| compound | symmetry | method | shear modulus of elasticity [GPa] | Young's modulus of elasticity [GPa] |
|---|---|---|---|---|
| MoGe2 | P6222 | r²SCAN | 117 | 288 |
| TcBe8Hg30PbSe40 | P1, #1 | r²SCAN+rVV10 | 16 | 43 |
| In5Sc6S11 | P-3m1, #164 | r²SCAN+rVV10 | 29 | 74 |
| TaCr7Al7HgSb8O48 | C2, #5 | r²SCAN+U | 107 | 276 |